DFT results

Task: estimate the r²SCAN with spin-orbit coupling result for SbAsS₃ in P2₁/c.
Answer: valence-band-edge spin splitting calculated with r²SCAN 0.000 meV, r2SCAN Rashba coefficient α_R at the valence band maximum 0.00 eV Å, conduction-band-edge spin splitting calculated with r²SCAN 0.000 meV, Rashba parameter at the conduction band minimum (r2SCAN) 0.00 eV Å and r2SCAN VBM valley splitting 0.000 meV

Q: What does r²SCAN with spin-orbit coupling give for Mg₂Al₂Se₅ in P2₁?
A: The valence-band-edge spin splitting calculated with r²SCAN is 5 meV, the r2SCAN Rashba coefficient α_R at the valence band maximum is 0.22 eV Å, the r²SCAN VB-edge uniaxial spin fraction is 99 %, the r2SCAN overall share of valence-band-edge spins along a single axis is 93 % and the conduction-band-edge spin splitting calculated with r²SCAN is 0.000 meV.

Q: What does r²SCAN with spin-orbit coupling give for Cs₂CuSb in Cmcm?
A: The valence-band-edge spin splitting calculated with r²SCAN is 0.000 meV, the r2SCAN Rashba coefficient α_R at the valence band maximum is 0.00 eV Å, the conduction-band-edge spin splitting calculated with r²SCAN is 0.000 meV, the Rashba parameter at the conduction band minimum (r2SCAN) is 0.00 eV Å and the r2SCAN VBM valley splitting is 0.000 meV.

Task: estimate the r²SCAN with spin-orbit coupling result for Tl₃BiSe₃ in R3m.
Answer: valence-band-edge spin splitting calculated with r²SCAN 42 meV, r2SCAN Rashba coefficient α_R at the valence band maximum 0.57 eV Å, conduction-band-edge spin splitting calculated with r²SCAN 36 meV, Rashba parameter at the conduction band minimum (r2SCAN) 0.68 eV Å and single-axis share of the spin texture at the conduction band minimum in r²SCAN 50 %

Task: estimate the r²SCAN with spin-orbit coupling result for Rb₂PdI₅ in C2/m.
Answer: valence-band-edge spin splitting calculated with r²SCAN 0.000 meV, r2SCAN Rashba coefficient α_R at the valence band maximum 0.00 eV Å, conduction-band-edge spin splitting calculated with r²SCAN 0.000 meV, Rashba parameter at the conduction band minimum (r2SCAN) 0.00 eV Å and r2SCAN VBM valley splitting 0.000 meV

Task: estimate the r²SCAN with spin-orbit coupling result for Zr₂TeBr₆ in C2/m.
Answer: valence-band-edge spin splitting calculated with r²SCAN 0.000 meV, r2SCAN Rashba coefficient α_R at the valence band maximum 0.00 eV Å, conduction-band-edge spin splitting calculated with r²SCAN 0.000 meV, Rashba parameter at the conduction band minimum (r2SCAN) 0.00 eV Å and r2SCAN VBM valley splitting 0.000 meV

Task: estimate the r²SCAN with spin-orbit coupling result for MgIn₂Te₄ in R3̄m.
Answer: valence-band-edge spin splitting calculated with r²SCAN 0.000 meV, r2SCAN Rashba coefficient α_R at the valence band maximum 0.00 eV Å, conduction-band-edge spin splitting calculated with r²SCAN 0.000 meV, Rashba parameter at the conduction band minimum (r2SCAN) 0.00 eV Å and r2SCAN VBM valley splitting 0.000 meV

Task: estimate the r²SCAN with spin-orbit coupling result for ZrOSe in P3m1.
Answer: valence-band-edge spin splitting calculated with r²SCAN 0.000 meV, r2SCAN Rashba coefficient α_R at the valence band maximum 0.00 eV Å, conduction-band-edge spin splitting calculated with r²SCAN 68 meV and r2SCAN VBM valley splitting 0.000 meV

Q: What does r²SCAN with spin-orbit coupling give for Tl₃ScF₆ in Cc?
A: The valence-band-edge spin splitting calculated with r²SCAN is 1 meV, the conduction-band-edge spin splitting calculated with r²SCAN is 51 meV and the r2SCAN VBM valley splitting is 1 meV.

Task: estimate the r²SCAN with spin-orbit coupling result for Ag₂BiSbSe₄ in Imma.
Answer: valence-band-edge spin splitting calculated with r²SCAN 0.000 meV, r2SCAN Rashba coefficient α_R at the valence band maximum 0.00 eV Å, conduction-band-edge spin splitting calculated with r²SCAN 0.000 meV, Rashba parameter at the conduction band minimum (r2SCAN) 0.00 eV Å and r2SCAN VBM valley splitting 0.000 meV

Task: estimate the r²SCAN with spin-orbit coupling result for GaTeI in P3m1.
Answer: valence-band-edge spin splitting calculated with r²SCAN 0.000 meV, r2SCAN Rashba coefficient α_R at the valence band maximum 0.00 eV Å, conduction-band-edge spin splitting calculated with r²SCAN 43 meV, Rashba parameter at the conduction band minimum (r2SCAN) 1.20 eV Å and single-axis share of the spin texture at the conduction band minimum in r²SCAN 50 %

Task: estimate the r²SCAN with spin-orbit coupling result for Tl₂HgCl₄ in P4/mmm.
Answer: valence-band-edge spin splitting calculated with r²SCAN 0.000 meV, r2SCAN Rashba coefficient α_R at the valence band maximum 0.00 eV Å, conduction-band-edge spin splitting calculated with r²SCAN 0.000 meV, Rashba parameter at the conduction band minimum (r2SCAN) 0.00 eV Å and r2SCAN VBM valley splitting 0.000 meV

Task: estimate the r²SCAN with spin-orbit coupling result for CsAuF₃ in I4/mmm.
Answer: valence-band-edge spin splitting calculated with r²SCAN 0.000 meV, r2SCAN Rashba coefficient α_R at the valence band maximum 0.00 eV Å, conduction-band-edge spin splitting calculated with r²SCAN 0.000 meV, Rashba parameter at the conduction band minimum (r2SCAN) 0.00 eV Å and r2SCAN VBM valley splitting 0.000 meV

Task: estimate the r²SCAN with spin-orbit coupling result for BaMgSe₂ in R3̄m.
Answer: valence-band-edge spin splitting calculated with r²SCAN 0.000 meV, r2SCAN Rashba coefficient α_R at the valence band maximum 0.00 eV Å, conduction-band-edge spin splitting calculated with r²SCAN 0.000 meV, Rashba parameter at the conduction band minimum (r2SCAN) 0.00 eV Å and r2SCAN VBM valley splitting 0.000 meV

Q: What does r²SCAN with spin-orbit coupling give for CsCaBi in P4/nmm?
A: The valence-band-edge spin splitting calculated with r²SCAN is 0.000 meV, the r2SCAN Rashba coefficient α_R at the valence band maximum is 0.00 eV Å, the conduction-band-edge spin splitting calculated with r²SCAN is 0.000 meV, the Rashba parameter at the conduction band minimum (r2SCAN) is 0.00 eV Å and the r2SCAN VBM valley splitting is 0.000 meV.

Task: estimate the r²SCAN with spin-orbit coupling result for Cu2ZnTiS4 in I-4.
Answer: valence-band-edge spin splitting calculated with r²SCAN 23 meV, conduction-band-edge spin splitting calculated with r²SCAN 0.000 meV, Rashba parameter at the conduction band minimum (r2SCAN) 0.01 eV Å and r2SCAN VBM valley splitting 23 meV